Simulation summary

ScSe3 (P21/m) was studied in optB86b-vdW, where its interlayer slip barrier per unit area equals 5.74 meV/Å^2.